First-principles data

Within r2SCAN, rhombohedral KTi₃C₂O₂ [R3̄m] is found to have a bulk modulus K of 181 GPa.